Calculated properties

With DFT-PBEsol, we obtain for rhombohedral B$_{2}$AsSb (No. 160) (+1.5% uniaxial strain along [0001]) a bulk modulus of 113 GPa.